Simulation summary

When Ti$_6$TaIn$_3$ (space group #11) is calculated with r2SCAN, the minimum titanium–tantalum bond distance d$_{min}$ is 2.75 Å, the d$_{NN}$(Ti–Ti) is 2.79 Å and the minimum titanium–indium bond distance d$_{min}$ is 2.82 Å.
Measurements on SnO2 (P42/mnm) find a band gap of 3.7 eV (n-type). When SnO2 (space group I4/m) is calculated with r2SCAN with spin–orbit coupling, the r2SCAN E$_g$ w/ SOC is 2.62 eV.
We ran r2SCAN+rVV10 on K$_2$Ca$_2$BiP (space group #99) and found that its in-plane (ab) hole effective mass is 1.2 m_0.
When VRuAu (space group P4/nmm) is calculated with r2SCAN, the average volume per atom is 14.8 Å3/atom.